## GaAs, Ge migration by the interstitial mechanism, zinc-blende, charge 0
RPA+ on HSE06's orbitals results
three-dimensional diffusion barrier: 0.82 eV